DFT results

| Crystal | Symmetry | System | Method | Remark | Result | expt. |
|---|---|---|---|---|---|---|
| monoclinic CdZn3O2S2 | C2 | (001) biaxial strain, ε = +2% | HSE03 | - | calculated lowest direct bandgap 1.852 eV; strain-induced change in total energy 4.679 meV per atom; ⟨σ_∥⟩ (tension positive) 2.251 GPa | - |
| CoNiGe2 | Pmc21 | - | PBEsol | - | N(E) within ~0.2 eV of E_F 0.350 states/eV per atom | - |
| rock-salt MgSe | Fm-3m | -3% uniaxial strain along [111], other dimensions held | PBEsol | - | lowest zone-centre optic mode frequency (negative when imaginary) 208.2 cm^-1 | - |
| Cd2MnS3 | P63mc | - | PET-OMat-S (machine-learned potential) | not the ground state | V/N 24.8 Å³/atom | - |
| Li2YLuSeS3 | Pm | - | r2SCAN | - | static dielectric constant κ 18.9 | - |
| rhombohedral CdPd2La | R-3m | - | PBEsol | - | orientation-averaged ρλ product 13.37 10⁻¹⁶ Ω m²; in-plane ρ_0 × λ (⊥ c) 10.90 10⁻¹⁶ Ω m²; c-axis resistivity–mean free path product 24.44 10⁻¹⁶ Ω m²; Voigt-Reuss-Hill Poisson ratio ν_VRH 0.343; isotropic aggregate V_P 3.615 km/s; transverse acoustic velocity v_T in polycrystalline form 1.768 km/s | - |
| rhombohedral AuPd2Sr | R-3m | - | rev-vdW-DF2 | - | N(E) within ~0.2 eV of E_F 0.414 states/eV per atom; ⟨v_F⟩ 7.152 10⁵ m/s | - |
| SnPbSi2O8 | C2/m | - | r2SCAN | - | electron effective mass 0.27 m0 | - |
| TiNb5 | P-6m2 | - | LDA | - | V/N 17.2 Å³/atom | - |
| LiBeP | P63/mmc | - | PET-OMat-S (machine-learned potential) | - | formation energy per atom -0.56 eV/atom | - |
| trigonal RhKS2 | P-3m1 | - | r²SCAN+D3(BJ)-ATM | - | formation energy per atom -1.02 eV/atom | - |
| chalcopyrite MgGeP2 | - | - | HSE06 | - | calculated energy band gap 2.13 eV | MgGeP2 (sphalerite, F-43m): band gap = 2.0 eV |
| monoclinic TiSi2O6 | C2 | - | PET-OMAD-S (machine-learned potential) | - | B_0 16 GPa | - |
| LaPtGa | P63/mmc | - | HSE06 | - | N(E) within ~0.2 eV of E_F 0.641 states/eV per atom | - |
| tetragonal AlAg2 | I4/mmm | - | vdW-DF3-opt2 | - | N(E) within ~0.2 eV of E_F 0.239 states/eV per atom; ⟨v_F⟩ 11.40 10⁵ m/s | - |
| cubic Cu4CoNb | F-43m | - | MS-B86bl | - | V/N 12.2 Å³/atom | - |